First-principles data

Q: What does hybrid DFT (HSE06) give for the Ag2PO4(001) surface (Fddd) (11.8 Å thick)?
A: The electronic density of states near the Fermi level (within about 0.2 eV) is 0.275 states/eV per atom.

Task: estimate the hybrid DFT (HSE06) result for the GdRu4Sn6(001) surface (I-42m) (9.8 Å thick).
Answer: electronic density of states near the Fermi level (within about 0.2 eV) 0.397 states/eV per atom, spin polarization around the Fermi energy -10.35 % and highest spin moment of any atom 7.216 μB

Task: estimate the hybrid DFT (HSE06) result for the Zr4SnPN2(11-20) surface (P-6m2) (6.7 Å thick).
Answer: electronic density of states near the Fermi level (within about 0.2 eV) 0.437 states/eV per atom

Task: estimate the hybrid DFT (HSE06) result for a (110) film of PdNi4 (about 9 Å thick ({100} on the underlying cubic axes)) (remark: doubtful: the run may have ended in a false, metastable or unconverged electronic or spin state).
Answer: electronic density of states near the Fermi level (within about 0.2 eV) 0.232 states/eV per atom, spin polarization around the Fermi energy -20.25 % and highest spin moment of any atom 1.184 μB

Q: What does DFT (r2SCAN) give for the HfNbMnCo(110) surface (F-43m) (6.5 Å thick)?
A: The electronic density of states near the Fermi level (within about 0.2 eV) is 0.839 states/eV per atom, the spin polarization around the Fermi energy is -22.34 % and the highest spin moment of any atom is 3.547 μB.

Task: estimate the HSE06+D3(BJ) result for Nb3Se2 (I4/mmm).
Answer: electronic density of states near the Fermi level (within about 0.2 eV) 0.326 states/eV per atom

Task: estimate the hybrid DFT (HSE06) result for the Ba6Mg2In(110) surface (Fmmm) (11.2 Å thick).
Answer: electronic density of states near the Fermi level (within about 0.2 eV) 0.834 states/eV per atom

Q: What does DFT (r2SCAN) give for the NbW2Mo4(110) surface (Fmmm) (6.4 Å thick)?
A: The electronic density of states near the Fermi level (within about 0.2 eV) is 0.860 states/eV per atom.

Task: estimate the DFT (r2SCAN) result for the MgAuZn2(100) surface (I4/mmm) (4.0 Å thick) (remark: doubtful).
Answer: electronic density of states near the Fermi level (within about 0.2 eV) 0.324 states/eV per atom

Task: estimate the DFT (PBEsol) result for the SrNi4Ga2(101) surface (I4/mcm) (13.1 Å thick).
Answer: electronic density of states near the Fermi level (within about 0.2 eV) 0.767 states/eV per atom

Q: What does hybrid DFT (HSE06) give for a film, in (100) orientation, of TaRu2Ge (ca. 8 Å thick, in the ordered crystal's own setting, outermost Ru sites occupied by Os)?
A: The electronic density of states near the Fermi level (within about 0.2 eV) is 0.467 states/eV per atom.

Q: What does BEEF-vdW give for Fe4Co (Fmmm)?
A: The electronic density of states near the Fermi level (within about 0.2 eV) is 0.683 states/eV per atom, the spin polarization around the Fermi energy is -16.61 % and the highest spin moment of any atom is 2.560 μB.

Q: What does DFT (PBEsol) give for the V3Mo2Ru(010) surface (Cmmm) (6.4 Å thick)?
A: The electronic density of states near the Fermi level (within about 0.2 eV) is 1.071 states/eV per atom.

Q: What does r²SCAN+SOC give for the TiTaIr2(110) surface (P4/mmm) (8.2 Å thick)?
A: The electronic density of states near the Fermi level (within about 0.2 eV) is 0.826 states/eV per atom.

Q: What does DFT (r2SCAN) give for the NiCu5(11-20) surface (P-3m1) (5.0 Å thick)?
A: The electronic density of states near the Fermi level (within about 0.2 eV) is 0.455 states/eV per atom, the spin polarization around the Fermi energy is -21.96 % and the highest spin moment of any atom is 0.727 μB.

Task: estimate the MS-PBEl result for NbAu4Ag (P4/mmm).
Answer: electronic density of states near the Fermi level (within about 0.2 eV) 0.469 states/eV per atom

Q: What does rev-vdW-DF2 give for the hexagonal close-packed Al(10-11) surface (6.5 Å thick)?
A: The electronic density of states near the Fermi level (within about 0.2 eV) is 0.456 states/eV per atom.

Task: estimate the DFT (r2SCAN) result for the MgTi2Nb(110) surface (P4/mmm) (9.3 Å thick).
Answer: electronic density of states near the Fermi level (within about 0.2 eV) 1.347 states/eV per atom

Q: What does DFT (r2SCAN) give for the (100) surface of HfWO4 (Cmmm) (13.5 Å film)?
A: The electronic density of states near the Fermi level (within about 0.2 eV) is 0.342 states/eV per atom.

Q: What does DFT (r2SCAN) give for the Ti2Nb5Mo(100) surface (I4/mmm) (4.6 Å thick)?
A: The electronic density of states near the Fermi level (within about 0.2 eV) is 1.371 states/eV per atom.

Q: What does DFT (r2SCAN) give for a film, in (010) orientation, of TiTaO4 (ca. 11 Å thick, in the ordered crystal's own setting, outermost O sites occupied by S)?
A: The electronic density of states near the Fermi level (within about 0.2 eV) is 0.141 states/eV per atom, the spin polarization around the Fermi energy is 98.83 % and the highest spin moment of any atom is 0.786 μB.

Q: What does DFT (LDA) give for a (100) film of Y2Pd2In (about 8 Å thick, with Pt for the outermost Pd)?
A: The electronic density of states near the Fermi level (within about 0.2 eV) is 0.694 states/eV per atom.

Task: estimate the BEEF-vdW result for Zr3Ir2NiZnAl2 (Amm2).
Answer: electronic density of states near the Fermi level (within about 0.2 eV) 0.630 states/eV per atom

Q: What does LDA (VWN) give for Sc3Zn2In (P4/mmm)?
A: The electronic density of states near the Fermi level (within about 0.2 eV) is 0.837 states/eV per atom.